HISS run on O vacancy in the vicinity of the a-Al2O3/a-ZrO2 interface, 0.1 Å into the amorphous Al2O3 from interface 1, at a site bonded to 2 Al + 1 Zr (remark: one site in one model; a metastable level in HSE06; the same calculation in HSE06 missed its lab check) finished: transition level above valence band of amorphous ZrO2 (+1/0) = 4.16 eV